Computed values

Q: What does GGA-PBE give for O1 Pb6 (P3̄1c) (biaxial ε∥ = -2%, (0001) plane)?
A: The atomic volume is 29 A^3/atom.

Q: What does MACE-MPA-0 (machine-learned potential) give for Cu1 In4 Ni1 (I422)?
A: The elastic stiffness constant C44 is 18.90 GPa.

Q: What does GGA-PBEsol give for Cd1 Zn9 (Amm2) (biaxial ε∥ = -0.75%, (001) plane)?
A: The atomic volume is 15 A^3/atom.

Q: What does r²SCAN give for Zn3Cr4O6F6 (I-43m)?
A: The maximum spin magnetic moment on a single atom is 2.960 Bohr magnetons.

Task: estimate the MACE-MPA-0 (machine-learned potential) result for Co1 Cu1 (P3m1) (biaxial ε∥ = -0.75%, (0001) plane).
Answer: strain energy per atom 1.540 meV atom⁻¹ and average in-plane stress (tensile positive) -2.942 GPa

Q: What does SevenNet-l3i5 (machine-learned potential) give for AuGaTe2 (I41/amd)?
A: The atomic volume is 25 A^3/atom.

Task: estimate the r²SCAN result for Ge2 S1 Se3 (C2) (biaxial ε∥ = +2.4%, (001) plane).
Answer: largest Se–ligand distance in the first coordination shell 2.379 Å and lattice strain perpendicular to the (001) planes -2.288 %

Task: estimate the PBE+D3(BJ) result for Ga2 In2 Se3 Te1 (P3m1) (remark: doubtful: the gap is so narrow that the bands may be inverted).
Answer: mh* (harmonic average over directions) 0.094 m_0

Q: What does rSCAN give for SnCd7S2Se6 (P4mm)?
A: The density of electronic states g(E) within roughly 0.4 eV on either side of the Fermi level is 0.101 states/eV per atom.

Q: What does GGA-PBE give for Nb1 Se4 Tl3 (I4̄3m) (same cell size and shape as Tl₃VSe₄)?
A: The theoretical electronic band gap is 2.0 eV.

Task: estimate the PET-MAD-S 1.6 (machine-learned potential) result for Zr4Si3Ge (P2/m).
Answer: lowest Γ-point phonon frequency excluding acoustic modes (imaginary reported as negative) -134.2 cm⁻¹

Task: estimate the r²SCAN+rVV10 result for Cs2PtC2 (P-3m1).
Answer: theoretical electronic band gap 1.3 eV

Q: What does MACE-MPA-0 (machine-learned potential) give for Fe2 Mn1 Ni3 (P2/m)?
A: The lowest Γ-point phonon frequency excluding acoustic modes (imaginary reported as negative) is 115.2 cm⁻¹.

Task: estimate the PBE+U result for Co2 F7 Li1 (C2/c).
Answer: maximum spin magnetic moment on a single atom 3.230 Bohr magnetons

Q: What does WC give for a sheet of NiFI (remark: doubtful)?
A: The vacuum work function is 4.6 eV.

Q: What does GGA-PBEsol give for In1 N4 Sc1 Y2 (C2/m) (under uniaxial strain of +2.4% in the [001] direction) (remark: without LO-TO splitting)?
A: The highest phonon wavenumber at q = 0 (without LO–TO splitting) is 562 cm⁻¹.

Task: estimate the GGA-PBE result for Ga4 S1 Se6 Te1 Tl4 (Amm2).
Answer: E_f -0.5 eV/atom

Task: estimate the PET-OMat-S (machine-learned potential) result for VNbO4 (P21/c).
Answer: atomic volume 12 A^3/atom

Task: estimate the GGA-PBEsol result for C2 Mn6 Sn1 Zn1 (P4/mmm).
Answer: atomic volume 11 A^3/atom

Task: estimate the LDA result for niobium germanium carbide (P3m1).
Answer: lowest Γ-point phonon frequency excluding acoustic modes (imaginary reported as negative) 35.78 cm⁻¹

Q: What does GGA-PBEsol give for Fe3 Ni2 (P4/mmm) (biaxial ε∥ = +2%, (001) plane) (remark: doubtful)?
A: The strain energy per atom is 6.457 meV atom⁻¹.

Q: What does LDA give for GeSiO4 (C2) (at 12 GPa)?
A: The mh* (harmonic average over directions) is 2.702 m_0.

Q: What does PW91 give for Al3 C3 Sc1 (P6₃/mmc) (remark: doubtful: it includes the strain energy of another functional's geometry)?
A: The E_f is -0.4 eV/atom.

Task: estimate the rVV10 result for Nb1 S4 Ta1 (P6̄m2).
Answer: density of electronic states g(E) within roughly 0.2 eV on either side of the Fermi level 0.858 states/eV per atom, shear modulus (VRH average) 30.89 GPa, Hill-averaged Young's modulus 77.58 GPa, elastic stiffness constant C11 179.3 GPa, elastic stiffness constant C12 63.97 GPa and elastic stiffness constant C13 11.82 GPa